DFT-r2SCAN run on antiperovskite Ba3SnO (space group Pm-3m) finished: lattice constant a = 5.469 Å, density = 5.550 g/cm³, mean distance to the nearest neighbour = 2.961 Å, mean distance from Sn to its 12 nearest neighbours = 3.867 Å [experimental value: a = 5.448 Å (antiperovskite)]
LAK run on Mn (space group Fm-3m) finished: density of states within about 0.4 eV of the Fermi level = 1.268 states/eV per atom
DFT-PBEsol run on MgGeTe2 (space group R-3m) (remark: doubtful: the gap is so narrow that the bands may be inverted) finished: hole mass (harmonic mean over directions) = 0.590 m_e
DFT-HSE06 run on Co2W (space group Cmcm) finished: density of states within about 0.2 eV of the Fermi level = 0.677 states/eV per atom
DFT-HSE06 run on SiGe (space group Amm2) finished: calculated smallest direct gap = 1.133 eV
DFT-PBEsol run on Ga3InAs4 (space group Pmm2), (010) in-plane biaxial strain of -1% (remark: without LO-TO splitting) finished: highest zone-center phonon = 266 cm-1
DFT-HSE06 run on AlAu2Cd (space group P4/mmm) finished: density of states within about 0.2 eV of the Fermi level = 0.205 states/eV per atom, mean Fermi velocity = 12.30 10⁵ m/s
DFT-r2SCAN run on Ti4SiSn (space group C2/m) finished: mean distance from the Si site to its 12 nearest neighbours = 2.853 Å
DFT-r2SCAN run on Ag2Na4PSb (space group Amm2) (remark: without LO-TO splitting) finished: highest zone-center phonon = 302 cm-1
rVV10+SOC run on Cu2WBr6 (space group R-3) (remark: doubtful: a missing or small moment may come from starting with too little spin, or none) finished: magnetic moment = 0.00 μB/atom
EAM (force field) run on Ta4AlW5 (space group P4/mmm), -0.5% biaxial strain in the (001) plane finished: energy relative to the unstrained cell = 0.830 meV/atom, mean in-plane stress, positive in tension = -1.573 GPa
rev-vdW-DF2+U run on Fe2ErSi2 (space group I4/mmm) finished: spin polarisation near the Fermi level = -19.15 %, largest spin moment on one atom = 2.978 μB